Computed values

When the barium yttrium silver selenide BaYAgSe₃ (Cmcm) (-1% (001) biaxial strain) is calculated with DFT (r2SCAN), the theoretical band-gap energy is 1.6 eV.
We ran DFT (PBEsol) on intermetallic MnAl₂ (P4/mmm) (parallel spins) and found that its N(E) within ~0.4 eV of EF is 0.660 states/eV per atom and its spin polarization around the Fermi energy is 4.90 %.
We ran AM05 on Cd₆S₂SeTe₃ (Cm) and found that its me* is 0.07 m_e.
When the lithium scandium palladium germanide LiScPdGe (P4₂22) is calculated with PET-OMat-S (machine-learned potential), the bulk elastic modulus is 82 GPa.
When intermetallic Nb₅WCo₄ (P4/mmm) (uniaxial strain ∥ [001]: +1.5%) is calculated with DFT (PBEsol), the N(E) within ~0.2 eV of EF is 1.179 states/eV per atom, the E_strain is 2.680 meV/atom and the uniaxial stress (tension positive) is 3.627 GPa.
When the calcium indium iodide CaInI₃ (R3m) is calculated with hybrid DFT (HSE06), the volume is 48 Å3/atom.
When HSbSe2 (C2/m) is calculated with r2SCAN+D3(BJ), the crystallographic density Dx is 4.975 g/cm^3, the mean NN distance is 2.019 Å, the unit-cell parameter a is 15.16 Å, the b-axis length is 4.046 Å, the lattice constant c is 6.163 Å and the conventional unit cell angle β is 97.46 °.
We ran hybrid DFT (HSE06) on intermetallic Ta₃Pd (Cmmm) and found that its transverse sound velocity vt of the polycrystalline aggregate is 1.721 km/s and its θD from elastic constants is 225.0 K.